- SnGeSi4 (I-4m2), -2.25% biaxial strain in the (001) plane, other dimensions held: HSE06 hybrid DFT computed energy band gap 0.7 eV
- AgLiZnTe$_{2}$ (P3m1, no. 156): r2SCAN meta-GGA (remark: doubtful) static dielectric constant 17
- Pb$_{4}$SnTe$_{5}$ (R$\bar{3}$m, no. 166): DFT (PBEsol) mean atomic volume 33 A^3/atom
- ScClI2 (C2/m): rev-vdW-DF2 ΔE$_{f}$ -1.9 eV/atom
- HRhS$_{2}$ (Pmn2$_{1}$, no. 31): HSE06+D3 computed energy band gap 1.5 eV
- Mg$_{2}$SnSiP$_{4}$ (I$\bar{4}$, no. 82): mTASK m$_{e}$* 0.51 m0
- In$_{3}$GaSbAs$_{3}$ (Amm2, no. 38): DFT-LDA isotropic shear modulus μ (Hill approximation) 29.18 GPa, polycrystalline Young's modulus (Hill) 75.03 GPa, Poisson's ratio ν$_{H}$ in the Hill approximation 0.286, empirical-model Hv 4.406 GPa, polycrystalline longitudinal elastic wave velocity v$_{l}$ 4.128 km/s, speed of sound (shear waves, polycrystal) 2.261 km/s
- GeSiC (Imm2, no. 44), uniaxial strain ε = -3% along [100]: r2SCAN+rVV10 mean atomic volume 14 A^3/atom